Computed values

compound	symmetry	case	method	remark	isotropic ²⁹Si hyperfine coupling a [MHz]	axial ²⁹Si hyperfine coupling b (A∥ = a + 2b) [MHz]
diamond cubic elemental silicon	Fd-3m	nearest-neighbor N_i–C_i pair, charge 0, spin 1/2, about Cs symmetry, nucleus: Si with 1 N at 1.74 Å, 1 C at 1.84 Å and 3 Si at 2.32 to 2.50 Å, 1.84 Å from the atom with the most spin, mean of 2 alike	PBEsol on HSE06 geometries	the isotropic part lacks core polarization	16.6	-0.29